Simulation summary

With GGA-PBEsol, we obtain for orthorhombic Fe6Sn3Si2Ge (No. 71) a mean Si–neighbor distance (8 nearest neighbors) of 2.539 angstrom.